Simulation summary

compound, case, functional, remark, highest optical phonon frequency at Γ [cm^-1]
WPCl, freestanding sheet, PBE, without LO-TO splitting, 383